Computed values

Calculations on an As substitutional on Si (AsSi) (site 2 of 4) in triclinic ordered Sn0.4Ge0.2Si0.4 (P1) (1 in 12) with vdW-DF3-opt1 yield a calculated energy separation between the highest filled and lowest empty states of 0.000 eV.
With DFT (PBEsol), we obtain for tetragonal Ta2NbW2Mo intermetallic (I4mm) a calculated VBM–CBM gap of 0.00 eV.